First-principles data

DFT (PBE) predicts that Y2ScInN4 (space group R3m) (-3.6% biaxial strain in the (0001) plane) has a strain component in the direction normal to (0001) of 1.885 %. rev-vdW-DF2 predicts that TlInGeCl3I3 (space group R3m) (-3% biaxial strain in the (0001) plane) has a strain component in the direction normal to (0001) of 1.543 %. DFT (PBE) predicts that PdCo (space group P-3m1) (-1% biaxial strain in the (0001) plane) (remark: not the ground state) has a strain component in the direction normal to (0001) of 0.798 %. DFT (PBEsol) predicts that AlGaIn2O6 (space group R3) ((0001) biaxial strain, ε = +3%) has a strain component in the direction normal to (0001) of -2.316 %. DFT (PBE) predicts that CoLuMnO4 (space group R3m) ((0001) biaxial strain, ε = -1.5%) has a strain component in the direction normal to (0001) of 1.525 %. DFT (PBEsol) gives ilmenite lithium metaniobate ((0001) biaxial strain, ε = -0.75%) a strain component in the direction normal to (0001) of 0.265 %. r2SCAN meta-GGA predicts that N4Nb2TaZr (space group P3m1) ((0001) biaxial strain, ε = +1.2%) has a strain component in the direction normal to (0001) of -0.560 %. DFT (PBEsol) predicts that BiLi4O12TaV2 (space group R3) ((0001) biaxial strain, ε = +1.6%) has a strain component in the direction normal to (0001) of -0.831 %. DFT (PBEsol) predicts that Zn4S3O (space group P3m1) (+1% biaxial strain in the (0001) plane) has a strain component in the direction normal to (0001) of -0.741 %. DFT (PBE) gives Cu3NiPt2 (space group P-3m1) ((0001) biaxial strain, ε = +2%) a strain component in the direction normal to (0001) of -1.702 %. DFT (PBEsol) predicts that Ge3Si3N8 (space group P-6) (-2% biaxial strain in the (0001) plane) has a strain component in the direction normal to (0001) of 0.942 %. rVV10 gives Ge2Te5V2 (space group P-3m1) ((0001) biaxial strain, ε = -1.5%) a strain component in the direction normal to (0001) of 1.381 %. DFT (PBE) gives C2SiW (space group P63mc) ((0001) biaxial strain, ε = -1%) a strain component in the direction normal to (0001) of 0.487 %. r2SCAN meta-GGA gives Hg4SSe3 (space group P3m1) ((0001) biaxial strain, ε = +2.4%) a strain component in the direction normal to (0001) of -2.060 %. DFT-LDA predicts that CdTe2Zn (space group R3m) ((0001) biaxial strain, ε = -1.5%) has a strain component in the direction normal to (0001) of 1.114 %. r2SCAN meta-GGA predicts that GaInO6Sc2 (space group R3) ((0001) biaxial strain, ε = +1%) has a strain component in the direction normal to (0001) of -0.932 %.